At the DFT (r2SCAN) level, ZnPd<sub>15</sub>Mg<sub>4</sub> [P4/mmm] shows an energy of formation of -0.4 eV per atom.

At the DFT (r2SCAN) level, Ir<sub>3</sub>ScGe<sub>7</sub> [R-3c] shows a field gradient Vzz (Sc) of 1.44 ×10²¹ V/m², a field gradient's asymmetry (Sc) of 0.00, a quadrupole coupling size (Sc) of 7.64 MHz and a highest NQR line (Sc) of 1.64 MHz.